{"formula": "TiSr2BaO5", "sg": "Immm", "case": "(012) face, top layer Sr, then BaTiO5, from the bulk band edges", "xc": "HSE", "electron affinity [eV]": 0.8}
{"formula": "BiGaPt2Ti2", "sg": "I-42d", "case": "(001) face, top layer a half-occupied layer of Pt, then Ti, from the bulk band edges", "xc": "r²SCAN", "electron affinity [eV]": 3.7}
{"formula": "ordered BaZr0.125Ti0.875O3", "sg": "I4mm", "case": "(100) face, top layer Ba8O8, then ZrTi7O16, from the bulk band edges", "xc": "HSE", "electron affinity [eV]": 0.4}
{"formula": "Bi3SbS6", "sg": "P21/m", "case": "(10-1) surface, ending in S over Bi, from the bulk band edges", "xc": "r2SCAN+rVV10", "electron affinity [eV]": 4.5}